Computed values

| Formula | System | Theory | Remark | Shift in adsorption energy vs. the clean surface (positive if weaker) [eV] |
|---|---|---|---|---|
| HI on O-precovered Ru(0001) (11.8 O/nm²) | 1.02 nm² of surface per periodic cell | optB88-vdW//rev-vdW-DF2 | the same calculation in rev-vdW-DF2 missed its lab check on clean surfaces; an adsorbed state may be short-lived | 0.19 |